Calculated properties

RPBE//rev-vdW-DF2 predicts that the reaction Rh(cod)(Cp)* → Rh(Cp)* + cod* on Rh(111) precovered with 7.6 O per nm² (1.57 nm² cell, cod: 1,5-cyclooctadiene) (remark: the layer rearranges into a higher form than its reference, and a lower one may exist; the layer has a lower arrangement that the search missed; the saddle has no imaginary mode on a rigid slab; the search may have missed a lower arrangement of the layer; DFT didn't follow the whole path; the reactant is unbound in this method, so this means little) has a reaction barrier measured from the adsorbed reactant of 2.40 eV.